Simulation summary

## Hf3ZrRh4Cu4Zn4 [I222]
SG4 results
average DOS within approximately ±0.4 eV of the Fermi level: 0.551 states/eV per atom

## MgAu6 [P4/mmm], gold-site silver (8-fold site), 1 in 24
SCAN+rVV10 results
remark: doubtful: it includes the strain energy of another functional's geometry
energy of substitution: 0.0 eV

## CoNi2Ga6(10-10) surface [P-3m1], 6.9 Å film
r2SCAN meta-GGA results
vacuum work function: 4.5 eV

## TaW4Si10 [I4/mmm], Re substituting for W (site 1 of 2), 12.5% Re
r2SCAN meta-GGA results
average DOS within approximately ±0.4 eV of the Fermi level: 0.150 states/eV per atom

## MgCdZnO3 [P2/m]
SevenNet-0 (machine-learned potential) results
ΔE_f: -1.6 eV per atom

## YZnAsO [R-3m]
DFT (PBEsol) results
remark: without LO-TO splitting
highest Γ-point phonon frequency: 454 cm⁻¹

## IrRh2Ni2Al5(11-20) surface [R3m], 6.2 Å film
DFT (PBEsol) results
calculated band-gap energy: 0.0 eV

## CaMg5InGa [C2/c]
DFT-LDA results
average DOS within approximately ±0.4 eV of the Fermi level: 0.340 states/eV per atom

## cadmium sulphide (CdS) [R3m], (11-20) facet, 8.2 Å film
PET-OMat-S (machine-learned potential) results
γ_surf: 0.3 J m-2

## MnFeAl [P4/nmm]
PET-OMat-S (machine-learned potential) results
minimum optical phonon frequency ω_min at the Γ point (imaginary modes negative): 146.9 cm⁻¹

## Ta2NbMo5 [I4/mmm]
SevenNet-l3i5 (machine-learned potential) results
ΔE_f: -0.2 eV per atom

## silicon disulfide (SiS2) [C2/c]
B3PW91 results
calculated band-gap energy: 4.2 eV